DFT results

compound; space group; system; functional; remark; result
wet-etch step in which aqueous H2PO4⁻ breaks the In-O bond of the In2O3 cluster model In(OH)2(H2O)-OIn(OH)2(H2O); -; explicit solvation by 3 extra H2O, etchant conc. 1 M, alternate mechanism to the lowest found, via initial addition of the new ligand to the metal; r2SCAN-D4/SMD//B3LYP-D4; "this method missed its lab check; the metal has fewer neighbors than in many solids, so may react far more easily than its film; the metal may hold too few waters; ωB97M-V's barriers on metals are below measured ones; forms with a further bridge, which can be much lower, were left out"; maximum Gibbs energy rise from the reactants or any minimum to a later transition state at 25 °C 52.3 kJ mol⁻¹
SiI2CH3 adsorbed on the Si-terminated Mo5Si3(110) surface; -; -; r2SCAN+rVV10//rev-vdW-DF2; "the same calculation in rev-vdW-DF2 missed its lab check; some starts fell apart, so it may be short-lived"; formation energy w.r.t. CH4(g) + SiH4(g) + HI(g) + H2(g) -2.58 eV
(0001)-oriented wurtzite-phase ZnO, surface-hydroxylated to 5.6 bridging OH groups/nm²; -; "surface Zn atom (bonded to 4 O; 1.3 Å below the adsorbate-free surface's top heavy atom; Zn-O 1.97 to 2.08 Å; one of 2 alike) beside reacted SiH4 (split into SiH3 (on O) and H (on Zn)), adsorbate coverage of 0.92 per nm²"; r2SCAN ΔSCF on r2SCAN+rVV10 geometries; "its lab check passed, but had no case like this; the slab has an unscreened polarization field; the slab's own field lowers the top's lines by roughly 0.2 eV against the substrate's; other products may be lower"; "XPS chemical shift of Zn 2p3/2 from the substrate component 0.60 eV; initial-state Zn 2p3/2 chemical shift referenced to the substrate signal 0.36 eV"
amorphous indium zinc oxide with an atomic In:Zn ratio of 1:5; -; "O atom (bonded to 1 In and 3 Zn; 3.20 Å from the defect) at interstitial H (charge -1; as a hydroxyl; nearest metals Zn at 2.4 Å, Zn at 2.4 Å, Zn at 2.4 Å, Zn at 2.6 Å and Zn at 2.7 Å)"; r²SCAN; "such values missed their lab check; a learned potential made the glass; metals trap two of the electrons, and in HSE06 such forms are almost never as stable as charge +1; includes a lasting rearrangement of the glass"; "¹⁷O quadrupolar coupling constant C_Q 1.78 MHz; η_Q 0.53"
boron-doped R3m InGaZnO4 with a dopant concentration of 3.1×10²¹ cm⁻³ (25% of the zinc sites); -; non-SOC calculation, crystal with distinct Ga and Zn layers, ordered array of charge-neutral dopants, local symmetry C_s, undoped lattice constants from r2SCAN; LAK on r2SCAN geometries; "not checked against measurements; the host is distorted throughout the cell; another form is close in energy, and other methods may prefer it"; impurity potential seen by electrons 2.69 eV from E_C at a crystal momentum transfer of 1.12 Å⁻¹ (rms matrix element × V_cell) 55 eV Å³
product complex of the gas-phase protolysis Ru(acac)3 + HI → Ru(acac)2I + Hacac; -; "doublet; Hacac: acetylacetone (enol), acac: acetylacetonate"; PW6B95-D3(BJ)//ωB97X-D3(BJ); not checked against measurements; H(298 K) − ΣH(free reactants, 298 K) -56.1 kJ mol⁻¹
the second transition state in the aqueous cleavage of the Si-Si bond of Si(SiH3)(OH)2-SiH3 (a cluster model of silicon) by HF; -; "1 further explicit water, etchant at 1 mol/L, associative path; at this point: Si-Si breaks and H transfer"; ωB97M-V/SMD//B3LYP-D4; -; "bond order (Wiberg) of the Si–Si linkage to the departing fragment 0.13; central Si atomic charge (IAO) 1.55 e; IAO charge on the leaving Si -0.27 e"
A-lanthanum(III) oxide; -; scandium at the lanthanum position (ScLa), charge +1, spin 1/2, about Cs symmetry, nucleus: La with 7 O at 2.30 to 2.74 Å, 2.74 Å from the atom with the most spin; HSE; the isotropic part lacks core polarization; "smallest-magnitude principal value of the ¹³⁹La hyperfine tensor 25.7 MHz; ¹³⁹La A-tensor principal component (intermediate in magnitude) -33.3 MHz; ¹³⁹La A-tensor principal component (largest in magnitude) -33.6 MHz"
amorphous gallium zinc oxide with an atomic Ga:Zn ratio of 2:1; -; O atom (neighbours Ga at 1.83 Å (which has 4 O), Ga at 1.85 Å (4 O), Zn at 1.97 Å (4 O)), defect-free, melt-quenched sample 5; LAK ΔSCF on r2SCAN geometries; "not checked against measurements; a learned potential made the glass"; ΔE_B(O 1s) with respect to the pristine-film O average 0.07 eV
monoclinic ZrO2; P21/c; Ta on Zr's site next to interstitial H, charge +1, spin 1/2, about C1 symmetry, nucleus: O with 1 Ta at 2.15 Å and 3 Zr at 2.18 to 2.28 Å, 2.15 Å from the atom with the most spin; r2SCAN on HSE06 geometries; "this charge is never the stable one; in a test radical the isotropic part was over 25% off the all-electron value"; "isotropic ¹⁷O hyperfine constant A_iso -3.88 MHz; anisotropic part b of the ¹⁷O hyperfine interaction (A∥ = a_iso + 2b) -3.08 MHz"
adsorbed Ta(CH3)3Cl2 splitting into adsorbed Ta(CH3)2Cl2 and adsorbed CH3 on the Si-terminated (10-12) facet of TaSi2, precovered with 3.9 N(CH3)2 nm⁻²; -; A = 1.53 nm²; harmonic transition-state theory on rev-vdW-DF2; "this method missed its lab check on clean surfaces' barriers; the layer rearranges into a higher form than its reference, and a lower one may exist; getting through the layer probably has a higher barrier; may be too fast, as any rise to the separated fragments isn't counted"; "log10 of the forward rate constant in s⁻¹ at 200 °C -15.5; log10 of the forward rate constant in s⁻¹ at 300 °C -11.4; log10 of the forward rate constant in s⁻¹ at 400 °C -8.6; log10(reaction probability per collision from the gas) at 300 °C, site blocking by the layer ignored -24.9"
amorphous oxide with a metal composition of In:Ga:Zn = 2:3:1; -; "In atom (neighbours O at 2.08, 2.10, 2.11, 2.13 and 2.16 Å; nearest metal Ga at 2.88 Å), defect-free, melt-quenched sample 8"; LAK ΔSCF on r2SCAN geometries; "not checked against measurements; a learned potential made the glass"; ΔE_B(In 3d) with respect to the pristine-film In average -0.29 eV
amorphous oxide with a metal composition of In:Ga:Zn = 3:1:1; -; O atom (bonded to 4 In at 2.10 to 2.46 Å), defect-free, melt-quenched sample 6; HSE06 on r2SCAN geometries; "such values missed their lab check; a learned potential made the glass"; ¹⁷O quadrupolar coupling constant C_Q 2.87 MHz
V_O + H near the interface of a-ZrO2 on a-Al2O3; -; within non-crystalline ZrO2, 5.4 Å from interface no. 1; r²SCAN; "one site in one model; a metastable level in HSE06; the passivant doesn't stay bonded at the defect; the same calculation in HSE06 missed its lab check"; Fermi level above the amorphous ZrO2 VBM at which charge states +2 and +1 have equal formation energy 1.36 eV
reactant complex of the gas-phase abstraction MoO2(acac)2 + OH → MoO2(CH3C(O)CHC(CH2)O)(acac) + H2O; -; "doublet; acac: acetylacetonate"; ωB97M-V//ωB97X-D3(BJ); not checked against measurements; H(298 K) − ΣH(free reactants, 298 K) -35.5 kJ mol⁻¹
cubic BP (boron phosphide); No. 216; (111)-oriented surface, outermost P atom on the P-terminated side of a relaxed B/P-terminated slab, 18.3 Å thick, 1×1 surface cell, interlayer spacing 1.96 Å at the cut; r²SCAN; may depend on the slab's thickness; "z − z_bulk (z along the outward surface normal) -0.09 angstrom; in-plane displacement from the bulk position 0.00 angstrom; net Bader charge -0.48 e; shortest P-B interatomic distance 1.93 angstrom; atomic magnetic moment 0.00 μ_B"
amorphous indium gallium oxide with an atomic In:Ga ratio of 2:1; -; "O atom (bonded to 3 In and 1 Ga; 2.84 Å from the defect) at an O vacancy holding one H (charge -1; as H on metal; the missing O was bonded to 2 In and 1 Ga; nearest metals Ga at 1.9 Å, In at 2.1 Å, In at 2.3 Å, In at 3.2 Å and Ga at 3.3 Å)"; r²SCAN; "such values missed their lab check; a learned potential made the glass; metals trap two of the electrons, and in HSE06 such forms are almost never as stable as charge +1"; "¹⁷O quadrupolar coupling constant C_Q -1.04 MHz; η_Q 0.76"
baddeleyite-type hafnium dioxide; -; zirconium at the hafnium position paired with indium at the hafnium position (ZrHf–InHf), charge +1, spin 1, about C1 symmetry, nucleus: O with 2 Hf at 2.07 to 2.10 Å and 1 In at 2.08 Å, 2.77 Å from the atom with the most spin; HSE; -; N_p↑ − N_p↓ in the atom's PAW sphere 0.063 electrons
Pd2In; Pnma; -; r2SCAN+SOC + Boltzmann transport; the same calculation in r2SCAN missed its lab check; "phonon-limited electrical resistivity along a at 373 K 31.3 μΩ-cm; phonon-limited electrical resistivity along b at 373 K 13.3 μΩ-cm; phonon-limited electrical resistivity along c at 373 K 9.59 μΩ-cm; direction-averaged phonon-limited resistivity at 373 K 14.2 μΩ-cm"
antiparallel bilayer of MoGe2N4 in AbBcBbA BaAcAaB stacking; -; site order: bottom to top, uppercase = anion; DFT-LDA; not checked against measurements; "valence band edge referenced to the upper vacuum level -5.584 eV; CBM vs. vacuum (top surface) -4.705 eV"
Br at the Σ3 (111)[1-10] symmetric tilt grain boundary in fcc Cu; -; one solute atom per 0.66 nm²; GGA-PBEsol; only its sign in r2SCAN was checked against measurements; effect of solute on work of separation, per solute atom, Rice-Wang (positive = cohesion-enhancing, negative = embrittling), ground-state solute site on either fracture surface -3.84 eV
SiC; P63mc; Cu on Si's site at the Si core of the Frank partial of vacancy type, 4H polytype, Burgers vector 1/4[0001], line along ⟨11-20⟩, fault plane (0001), lowest core structure found, one defect per 12.3 Å of line; r²SCAN; "this method missed its lab check in Si; the clean core has a lower form, which was corrected for"; "binding energy to the dislocation in charge state -1 (positive = attractive) 2.98 eV; binding energy to the dislocation in charge state 0 (positive = attractive) 3.12 eV"
oxygen vacancy in amorphous In–Mg–Zn–O (In:Mg:Zn = 3:1:2); -; mean of the values at the individual sites; HSE; "a learned potential made the glass; not checked against measurements"; lowest one-hop vacancy diffusion barrier, q = +2 0.76 eV
aqueous oxidation of Si(OH)2F-CH3 (low-k organosilicate cluster model) at its Si-C bond by peracetic acid (PAA); -; microsolvated by 3 additional H2O, etchant at 1 M, multistep oxidative route, not the lowest identified; r2SCAN-D4/SMD//B3LYP-D4; this method missed its lab check; maximum Gibbs energy rise from the reactants or any minimum to a later transition state at 25 °C 93.9 kJ mol⁻¹
beta-Ga2O3; C2/m; Be on Ga's site next to C on O's site, charge +1, at a 4-fold site of Ga, 4-fold site of Ga and a 3-fold site of O, C1 symmetry, local vibrational mode: the highest of 3, mainly a stretch of O-C; HSE06 at r2SCAN's lattice; its lab check passed, but had no case like this; harmonic vibrational wavenumber 1497 cm^-1
tetragonal IrO2 (iridium dioxide); No. 136; interstitial indium (In_i); optB86b-vdW on r2SCAN geometries; not checked against measurements; heat of solution of In from bulk indium 4.51 eV
organosilicate glass (SiCOH) with CH3/Si = 1 (Si22C22O33H66 model); -; reaction Si-CH3 + HBr → Si-Br + CH4 of one molecule with one Si-CH3 bond, pre-reaction complex at one 1.85 Å Si–C bond chosen for a low-energy transition state, attacked Si bonded to 2 O and 2 C, leaving C bonded to 3 H and 1 Si at 111°, 111° and 113° to that bond; r2SCAN+rVV10; the glass is a bond-switching model; "d(Si–C) between the attacked and leaving atoms 1.85 angstrom; Si(attacked)–Br(molecule) distance 4.23 angstrom; interatomic distance between the reacting molecule's Br and the migrating H 1.43 angstrom; distance between the leaving C and the transferred H 3.12 angstrom"
orthorhombic Si2N2O (disilicon dinitride oxide); No. 36; phosphorus at the silicon position paired with fluorine at the oxygen position (PSi–FO), lowest-energy structure taken separately for each charge; DD-r2SCAN; not checked against measurements; "minimum principal component of the elastic dipole tensor for q = 0 (positive = expansive) 3.9 eV; median of the three elastic dipole tensor eigenvalues for the defect with charge 0 (positive when the crystal tends to expand) 7.2 eV; highest principal component of the elastic dipole tensor, P_max (charge state 0, positive for expansion of the host) 11.8 eV"
SnS-type PbGeSe2 monolayer with upper Ge–Se and lower Pb–Se sublayers, uncharged 180° domain wall; -; initial wall position on a row containing the top metal, 6-cell supercell holding two walls; DFT-LDA; "not checked against measurements; the wall may be at a saddle, and functionals differ widely"; "domain wall energy (negative if stripe domains are favored) 34.80 meV/Å; ratio of the peak polar displacement between domain walls to that of the monodomain layer 1.08"
amorphous phase of La2Si2O7; -; reaction Si-O + H2S → Si-SH + H-O of one molecule with one Si-O bond, at one 1.61 Å bond chosen for a low-energy saddle point, where the Si under attack has 4 O neighbours and the leaving O has 1 Si and 2 La, its other bonds lying at 99° and 109° to this one; rev-vdW-DF2 on r2SCAN+rVV10 geometries; "barely checked against measurements; a learned potential made the glass; other bonds change too; probably about 0.2 eV too low, to judge by coupled cluster on molecules; the search is unsure in glasses with a metal; the attacked bond doesn't fully break"; saddle-point energy (isolated molecule + pristine glass taken as zero) 1.66 eV
V_N–H complex near the Al2O3/GaN(0001) interface; -; Al2O3/GaN interface 2, nitrogen-polar (000-1) orientation of the GaN, 0.9 Å into the GaN; HSE; "one site in one model; the passivant doesn't stay bonded at the defect; this method missed its lab check"; Fermi contact coupling of 69Ga at the atom carrying the most spin, charge state +3 185.6 MHz
third transition state in the aqueous cleavage of the Si-H bond of Si(SiH3)2(OH)-H (a cluster model of silicon) by water (helped by H3PO4); -; "3 further explicit waters, etchant at 1 mol/L, associative path; at this point: Si-H breaks and H transfer"; ωB97M-V/SMD//B3LYP-D4; -; "Si–H(leaving group) Wiberg bond index 0.39; central Si atomic charge (IAO) 0.94 e; IAO charge on the leaving H -0.31 e"